DFT results

Compound & Method & Calculated band gap [eV] \\
\hline
β-dipotassium ditelluride & DFT-HSE06 & 1.45 \\